AlGeSi$_{3}$Te (space group No. 166) by HSE06 -> HSE06 Fermi surface complexity factor for electrons 9.7, smallest principal electron effective mass (HSE06) 0.29 m_0, effective mass m* of electrons along the axis of largest mass from the HSE06 hybrid functional 2.51 m_0, minimum same-k energy spacing from the lowest conduction band to the next near the conduction band minimum in HSE06 0.04 eV, assured HSE06 conduction-band complexity factor 9.7, assured m*$_{DOS}$,e (HSE06) 1.86 m_0
HgZnTe$_{2}$ (space group No. 122) by HSE06 -> calculated direct band gap 0.98 eV